Relaxed structures from a DFT study of N on O's site near the interface of Al2SiO5 on GaN(0001)

They can include metastable forms and reference structures, such as a clean host or a free molecule. Learned potentials proposed many of the starting structures, and made any amorphous part.

A periodic cell (Al60Ga150H8N151O151Si30, net moment 1 μB), relaxed in HSE06:
550
Lattice="11.037 11.47 0 -11.92 11.47 0 0.5053 -0.5656 23.5528" pbc="T T T"
N -8.335 12.397 0.039
N 3.144 12.396 0.039
N 0.467 1.665 0.068
N 2.694 3.965 0.099
N -3.405 5.553 0.086
N -1.196 7.847 0.077
N -4.243 8.603 0.058
N 7.235 8.603 0.056
N -10.486 10.138 0.052
N 0.994 10.137 0.052
N -2.099 10.871 0.086
N 9.378 10.872 0.084
N 0.027 13.134 0.069
N 2.254 15.434 0.099
N -3.847 17.022 0.085
N -1.638 19.318 0.075
Ga 3.635 7.536 0.541
Ga -3.462 12.197 0.499
Ga 8.015 12.197 0.497
Ga -6.537 12.965 0.5
Ga 4.942 12.965 0.499
Ga -4.348 15.202 0.55
Ga 3.195 19.006 0.543
Ga 1.418 5.3 0.638
Ga -1.607 6.007 0.623
Ga -4.786 6.824 0.634
Ga -5.631 9.833 0.569
Ga 5.847 9.833 0.566
Ga -8.662 10.558 0.6
Ga 2.816 10.558 0.6
Ga 7.13 15.202 0.551
Ga -7.413 15.986 0.587
Ga 4.067 15.985 0.587
Ga 0.978 16.769 0.638
Ga -2.048 17.477 0.621
Ga -5.228 18.293 0.631
Ga -0.795 3.004 0.651
Ga 0.586 8.333 0.665
Ga -2.544 9.082 0.731
Ga -11.813 11.381 0.723
Ga -0.334 11.381 0.724
Ga -9.679 13.664 0.698
Ga 1.801 13.663 0.698
Ga -1.235 14.474 0.651
Ga 0.144 19.803 0.664
Ga -2.986 20.553 0.728
N -3.882 3.74 2.519
N -7.864 7.563 2.539
N 3.614 7.563 2.537
N -5.633 9.881 2.533
N 5.845 9.882 2.531
N -3.451 12.159 2.482
N 8.027 12.16 2.481
N -6.525 12.916 2.481
N 4.954 12.916 2.481
N -4.323 15.21 2.518
N -0.791 2.98 2.597
N 1.425 5.296 2.588
N -1.655 6.04 2.578
N -4.758 6.81 2.589
N 0.56 8.334 2.597
N -2.533 9.101 2.646
N -8.722 10.619 2.561
N 2.756 10.619 2.561
N -11.826 11.379 2.639
N -0.347 11.379 2.64
N -9.63 13.663 2.62
N 1.85 13.663 2.621
N -1.232 14.45 2.596
N -7.411 15.968 2.557
N 4.068 15.969 2.558
N 0.986 16.766 2.588
N -2.096 17.51 2.576
N -5.199 18.28 2.586
N 0.12 19.804 2.595
N -2.975 20.571 2.643
Ga -2.571 2.468 3.175
Ga 2.749 3.998 3.197
Ga -0.337 4.767 3.217
Ga -3.435 5.525 3.186
Ga -6.535 6.289 3.175
Ga 4.943 6.289 3.172
Ga 1.883 7.063 3.237
Ga -1.206 7.817 3.236
Ga -4.325 8.594 3.209
Ga 7.154 8.594 3.205
Ga -7.4 9.341 3.18
Ga 4.079 9.341 3.179
Ga -10.476 10.116 3.239
Ga 1.003 10.116 3.24
Ga -2.13 10.899 3.228
Ga 9.348 10.899 3.226
Ga -5.206 11.658 3.17
Ga 6.272 11.658 3.17
Ga -8.276 12.395 3.199
Ga 3.203 12.396 3.199
Ga -3.011 13.938 3.175
Ga -6.088 14.699 3.163
Ga 5.391 14.699 3.164
Ga 2.309 15.468 3.198
Ga -0.778 16.238 3.215
Ga -3.876 16.995 3.182
Ga 1.442 18.533 3.237
Ga -1.647 19.288 3.234
Ga 0.526 1.701 3.252
Ga 0.086 13.172 3.252
N -2.557 2.464 5.132
N -3.432 5.525 5.143
N -6.533 6.291 5.134
N 4.944 6.291 5.13
N -7.408 9.352 5.144
N 4.071 9.352 5.143
N -5.201 11.653 5.131
N 6.277 11.654 5.131
N -2.997 13.933 5.131
N -6.088 14.7 5.122
N 5.391 14.701 5.124
N -3.873 16.995 5.139
N 0.536 1.696 5.197
N 2.742 3.989 5.154
N -0.336 4.76 5.162
N 1.868 7.063 5.181
N -1.211 7.83 5.181
N -4.323 8.595 5.161
N 7.155 8.596 5.157
N -10.491 10.122 5.186
N 0.988 10.122 5.187
N -2.115 10.892 5.172
N 9.363 10.892 5.171
N -8.289 12.401 5.157
N 3.19 12.401 5.157
N 0.096 13.166 5.197
N 2.302 15.459 5.156
N -0.776 16.23 5.159
N 1.427 18.533 5.181
N -1.652 19.301 5.178
Ga 0.093 -0.089 5.828
Ga 2.31 2.21 5.809
Ga -0.794 2.978 5.786
Ga -3.883 3.737 5.765
Ga 4.509 4.511 5.767
Ga 1.431 5.272 5.793
Ga -1.663 6.037 5.776
Ga -4.772 6.8 5.767
Ga 6.706 6.801 5.762
Ga -7.836 7.569 5.796
Ga 3.643 7.569 5.794
Ga 0.555 8.343 5.827
Ga -2.555 9.1 5.795
Ga 8.923 9.101 5.792
Ga -5.651 9.868 5.789
Ga 5.828 9.868 5.786
Ga -8.724 10.619 5.819
Ga 2.755 10.619 5.819
Ga -0.347 11.381 5.829
Ga -3.439 12.16 5.792
Ga 8.039 12.161 5.793
Ga -6.529 12.925 5.776
Ga 4.95 12.926 5.778
Ga 1.87 13.68 5.81
Ga -1.233 14.449 5.785
Ga -4.324 15.207 5.762
Ga 4.068 15.98 5.771
Ga 0.99 16.742 5.794
Ga -2.102 17.508 5.771
Ga 0.114 19.813 5.826
N -0.786 2.978 7.736
N -3.881 3.734 7.719
N 4.499 4.513 7.72
N 1.432 5.276 7.74
N -1.651 6.039 7.719
N -4.777 6.798 7.718
N 6.7 6.8 7.71
N -7.836 7.565 7.742
N 3.642 7.565 7.74
N -2.551 9.096 7.748
N 8.927 9.096 7.745
N -5.656 9.871 7.743
N 5.822 9.871 7.74
N -3.428 12.158 7.741
N 8.051 12.159 7.742
N -6.541 12.931 7.724
N 4.938 12.933 7.726
N -1.224 14.449 7.734
N -4.322 15.204 7.714
N 4.059 15.982 7.724
N 0.992 16.746 7.741
N -2.089 17.511 7.711
N 0.085 -0.095 7.793
N 2.301 2.205 7.778
N 0.565 8.359 7.779
N -8.734 10.616 7.783
N 2.745 10.616 7.784
N -0.356 11.376 7.794
N 1.862 13.675 7.78
N 0.124 19.829 7.778
Ga -3.431 5.534 8.304
Ga -5.207 11.668 8.345
Ga 6.271 11.667 8.343
Ga -3.87 17.008 8.293
Ga 0.519 1.698 8.389
Ga -2.547 2.475 8.371
Ga 2.749 4.005 8.386
Ga -0.33 4.76 8.353
Ga -6.537 6.282 8.398
Ga 4.942 6.282 8.393
Ga 1.887 7.058 8.385
Ga -1.208 7.825 8.359
Ga -4.328 8.581 8.357
Ga 7.15 8.582 8.354
Ga -7.413 9.329 8.425
Ga 4.067 9.328 8.423
Ga -2.133 10.87 8.421
Ga 9.345 10.87 8.419
Ga -8.283 12.394 8.405
Ga 3.197 12.393 8.408
Ga 0.08 13.169 8.389
Ga -2.985 13.945 8.364
Ga -6.102 14.719 8.353
Ga 5.377 14.719 8.36
Ga 2.309 15.476 8.389
Ga -0.771 16.232 8.352
Ga 1.445 18.529 8.386
Ga -1.649 19.295 8.357
Ga -10.492 10.139 8.468
Ga 0.987 10.139 8.469
N -3.409 5.547 10.23
N -3.846 17.023 10.21
N -2.534 2.493 10.331
N -0.316 4.755 10.303
N 1.892 7.053 10.317
N -1.174 7.812 10.296
N -4.34 8.568 10.296
N 7.138 8.569 10.293
N -5.214 11.699 10.271
N 6.265 11.697 10.266
N -2.964 13.955 10.322
N -6.115 14.734 10.297
N 5.369 14.736 10.307
N -0.756 16.228 10.303
N 1.45 18.524 10.318
N -1.616 19.284 10.293
N 0.498 1.694 10.353
N 2.733 4.004 10.356
N 4.937 6.257 10.352
N -7.414 9.3 10.379
N 4.067 9.297 10.377
N -2.172 10.861 10.4
N 9.304 10.862 10.398
N -8.288 12.387 10.374
N 3.195 12.386 10.378
N 0.062 13.163 10.354
N 2.295 15.476 10.358
N 4.494 17.728 10.357
N -10.505 10.173 10.483
N 0.975 10.171 10.483
Ga -3.884 3.794 10.85
Ga -1.652 6.04 10.845
Ga -4.317 15.26 10.839
Ga -2.096 17.511 10.845
Ga 2.281 2.204 10.881
Ga -4.763 6.778 10.884
Ga 6.72 6.774 10.875
Ga 0.578 8.322 10.938
Ga -5.638 9.883 10.892
Ga 5.841 9.883 10.893
Ga -6.525 12.941 10.931
Ga 4.959 12.938 10.935
Ga 1.845 13.676 10.883
Ga 0.135 19.793 10.938
Ga -0.783 3.007 10.972
Ga 4.492 4.505 11.029
Ga 1.426 5.301 10.953
Ga -2.572 9.02 10.993
Ga 8.905 9.02 10.99
Ga -0.437 11.41 11.042
Ga 11.038 11.409 11.041
Ga -3.483 12.188 10.958
Ga 7.992 12.187 10.956
Ga -1.218 14.478 10.967
Ga 4.053 15.977 11.04
Ga 0.986 16.772 10.957
Ga -7.846 7.521 11.106
Ga 3.635 7.519 11.104
Ga -8.669 10.595 11.11
Ga 2.812 10.591 11.107
H -2.457 8.665 12.48
H -2.899 20.138 12.478
O -5.473 10.319 12.61
O 6.004 10.34 12.606
O 2.219 2.09 12.744
O -3.911 3.83 12.698
O -1.688 5.673 12.69
O -4.631 6.408 12.671
O 0.955 8.181 12.748
O 1.785 13.567 12.744
N -4.369 15.307 12.718
O -2.113 17.177 12.698
O -5.076 17.903 12.669
O 0.511 19.656 12.747
O -3.581 12.536 12.835
O 7.893 12.56 12.826
O -6.504 13.255 12.804
O 5.007 13.294 12.795
O -0.404 0.381 12.896
O -0.381 3.161 12.878
O 4.163 4.154 12.908
O 1.176 5.452 12.854
O 3.559 7.067 12.881
O 3.289 10.444 12.877
O -8.193 10.471 12.882
O -0.838 11.853 12.897
O -0.824 14.637 12.878
O 3.712 15.631 12.914
O 0.74 16.923 12.859
O 3.117 18.545 12.883
Al -4.859 13.651 13.448
Al 6.662 13.737 13.414
Al 0.602 1.779 13.514
Al -0.347 4.834 13.484
Al -3.284 5.428 13.496
Al 0.167 13.257 13.512
Al -0.787 16.311 13.493
Al -3.705 16.958 13.527
Al -8.081 13.705 13.603
Al 3.416 13.711 13.6
Al 2.15 6.646 13.782
Al 1.713 18.117 13.787
Al -2.413 11.647 13.885
Al 9.052 11.664 13.878
O -3.338 10.086 14.011
O 8.137 10.098 14.004
Si -5.022 10.062 14.094
Si 6.451 10.082 14.092
Si 0.552 8.812 14.179
Si 0.109 20.283 14.178
Al -5.119 7.036 14.276
Al 6.337 7.054 14.269
Si 4.278 4.761 14.437
O -10.148 10.195 14.447
O 1.335 10.193 14.447
Si -8.62 10.804 14.381
Si 2.866 10.797 14.373
Si 3.837 16.231 14.444
O -0.983 8.877 14.471
O -1.426 20.337 14.473
O -3.347 7.03 14.609
O -5.527 8.638 14.632
O 5.939 8.658 14.624
O 3.006 12.365 14.637
O -3.806 18.521 14.621
O -8.492 12.373 14.663
O 5.553 5.607 14.828
Al -2.641 8.626 14.845
Al 8.834 8.646 14.847
O 5.121 17.064 14.831
O -2.705 4.48 14.864
O -3.105 15.969 14.866
O 2.95 5.502 15.092
O 1.157 7.531 15.069
O -4.771 13.834 15.115
O 6.667 13.88 15.086
O -7.82 14.718 15.128
O 3.647 14.72 15.133
O 2.516 16.981 15.101
O 0.723 19.008 15.07
O 0.771 1.719 15.187
O -5.444 11.177 15.151
O 6.04 11.19 15.16
O 0.338 13.195 15.185
O -0.28 5.25 15.262
O -0.694 16.724 15.274
O -2.189 12.209 15.467
O 9.267 12.234 15.455
O -7.923 10.288 15.835
O 3.558 10.287 15.831
Si -1.708 4.76 16.024
Si -2.119 16.233 16.038
Al 0.11 6.755 16.43
O -2.857 9.226 16.415
O 8.624 9.251 16.413
Al -0.322 18.235 16.433
Al 1.089 0.846 16.578
Al -6.299 11.087 16.644
Al 5.175 11.1 16.644
Al 0.638 12.304 16.568
Si -5.227 13.897 16.601
Si 6.239 13.91 16.583
Al -8.264 13.864 16.74
Al 3.198 13.877 16.749
O -6.595 12.981 16.844
O 4.874 12.992 16.841
O -1.372 3.374 16.851
O -10.689 10.599 16.885
O 0.783 10.59 16.882
O -1.798 14.845 16.861
O 1.767 3.513 16.961
Al 2.78 5.036 16.96
O -1.776 6.112 16.954
Al -2.42 12.808 17.015
Al 9.054 12.83 17.006
O 1.337 14.983 16.973
Al 2.344 16.517 16.968
O -2.203 17.589 16.96
O -5.314 15.349 17.235
O 6.165 15.358 17.233
O -9.211 12.462 17.312
O 2.261 12.457 17.297
O 1.475 6.184 17.414
O -0.302 8.157 17.387
Al -8.81 10.646 17.388
Al 2.666 10.641 17.381
O 1.036 17.661 17.422
O -0.74 19.639 17.386
O 7.343 13.086 17.536
O -4.124 13.078 17.557
Al 0.232 3.248 17.691
O 4.009 3.879 17.742
O 3.901 6.603 17.696
Al -0.198 14.71 17.704
O 3.571 15.359 17.748
O 3.458 18.081 17.702
O -4.761 6.772 17.752
O 6.721 6.767 17.756
Si -3.322 9.694 17.83
Si 8.154 9.705 17.831
O -4.931 10.133 17.767
O 6.543 10.136 17.769
O -0.168 1.395 17.874
O -0.606 12.857 17.879
Si 0.41 9.425 17.966
Si -0.031 20.907 17.968
Al -3.038 6.729 18.229
O -9.44 9.062 18.192
O 2.039 9.053 18.182
O -7.252 10.797 18.205
O 4.22 10.801 18.203
O -2.534 11.179 18.229
O 8.935 11.193 18.23
Al -3.475 18.202 18.231
Al 2.424 7.321 18.449
Si -6.152 6.894 18.534
Si 5.325 6.89 18.531
Al 1.983 18.8 18.456
Al -6.365 15.546 18.603
Al 5.119 15.551 18.604
O -3.021 8.439 18.817
O 8.459 8.444 18.81
O -0.159 4.101 19.149
Al -6.027 10.056 19.216
Al 5.445 10.053 19.213
O -0.216 10.194 19.204
Al 10.317 11.627 19.248
O -0.591 15.563 19.163
O -0.664 21.676 19.202
O -2.636 5.31 19.274
O -6.503 8.302 19.277
O 4.972 8.299 19.272
Al -1.155 11.615 19.253
O -3.068 16.781 19.274
Al -4.376 13.201 19.412
Al 7.1 13.201 19.398
O -2.312 2.545 19.462
O -2.75 14.016 19.476
O 5.372 5.578 19.558
O 5.756 14.286 19.65
O 4.936 17.052 19.56
Si -1.705 4.088 19.66
O -5.724 14.284 19.652
Si -2.141 15.559 19.667
O -4.815 11.548 19.983
O 6.657 11.551 19.98
O 2.072 6.957 20.051
O 1.631 18.432 20.058
O -0.788 0.905 20.901
O -1.227 12.37 20.902
O -6.126 10.017 21.079
O 5.348 10.017 21.075
O 1.42 2.57 21.326
O -1.34 3.817 21.288
O 2.323 4.727 21.325
O -2.086 7.3 21.319
O -10.177 11.097 21.318
O 1.302 11.096 21.317
O 7.224 13.455 21.349
O 0.981 14.039 21.327
O -1.781 15.289 21.296
O 1.884 16.198 21.326
O -2.528 18.773 21.317
O -5.128 7.491 21.362
O 6.348 7.49 21.359
O -8.554 9.041 21.38
O 2.923 9.037 21.377
O -3.443 9.839 21.357
O 8.031 9.839 21.352
O -4.255 13.454 21.353
O -7.311 14.094 21.426
O 4.168 14.093 21.425
Al -2.039 2.147 21.532
Al -5.818 5.873 21.52
Al 5.658 5.873 21.518
O 0.302 6.034 21.49
Si 2.407 6.358 21.503
O 4.044 6.68 21.514
Al -6.873 8.435 21.544
Al 4.604 8.435 21.543
O 0.231 8.649 21.47
Si -4.723 10.79 21.486
Si 6.752 10.791 21.481
Al -2.478 13.618 21.532
Si -5.681 14.408 21.523
Si 5.799 14.407 21.52
O -5.23 15.951 21.51
O 6.249 15.951 21.511
O -0.141 17.504 21.49
Si 1.968 17.828 21.506
O 3.604 18.15 21.516
O -0.209 20.12 21.468
Al 0.467 4.235 21.597
Al 0.028 15.705 21.595
Al -3.55 8.126 21.714
Al 7.926 8.127 21.712
Al 0.832 0.993 21.766
Al 3.05 3.21 21.808
Si -9.96 9.592 21.832
Si 1.518 9.591 21.832
Al 0.393 12.462 21.767
Al 2.61 14.68 21.808
Si -0.602 7.318 21.876
Si -1.043 18.788 21.874
H -2.94 5.002 22.62
H -1.589 10.225 22.622
H 9.889 10.226 22.62
H -7.883 11.833 22.574
H 3.596 11.831 22.574
H -3.381 16.471 22.62
N -4.743 11.126 23.256
N 6.734 11.126 23.253
N -2.012 1.934 23.431
N 2.313 6.525 23.38
N -2.452 13.403 23.431
N -5.606 14.161 23.425
N 5.873 14.16 23.424
N 1.873 17.995 23.381
N 0.211 4.173 23.529
N -6.007 5.716 23.542
N 5.471 5.716 23.54
N -6.85 8.741 23.506
N 4.628 8.741 23.504
N -0.228 15.643 23.529
